DFT results

compound & symmetry & case & method & remark & result \\
\hline
LiScPdGe & P-43m & -1% isotropic strain within the (111) plane & r2SCAN & doubtful: the cells may differ in a second way, such as a distortion that only some of them made, so their differences needn't come from the stated change & minimum first-shell distance around Ge 2.462 angstrom; maximum first-shell bond length around germanium 2.910 angstrom \\
Ge5Si3C6 & Cm & - & r2SCAN & - & minimum first-shell distance around Ge 1.971 angstrom; maximum first-shell bond length around germanium 2.066 angstrom \\
PtPd2NiGe4 & Pm & - & r2SCAN & - & minimum first-shell distance around Ge 2.413 angstrom; maximum first-shell bond length around germanium 2.881 angstrom \\
GeSe3 & P2_1/m & - & r²SCAN+rVV10 & - & minimum first-shell distance around Ge 2.611 angstrom; maximum first-shell bond length around germanium 3.046 angstrom \\
La3Fe2Ge4 & C2/m & - & PBEsol & - & minimum first-shell distance around Ge 2.341 angstrom; maximum first-shell bond length around germanium 2.370 angstrom \\
Ge6Se5Te & C2/m & - & r2SCAN & - & minimum first-shell distance around Ge 2.557 angstrom \\
PbGe2Cl6 & C2/m & - & r²SCAN+rVV10 & - & minimum first-shell distance around Ge 2.334 angstrom; maximum first-shell bond length around germanium 2.374 angstrom \\
ordered BaSi0.25Ge0.75 & Cm & - & r2SCAN & - & minimum first-shell distance around Ge 2.566 angstrom; maximum first-shell bond length around germanium 2.662 angstrom \\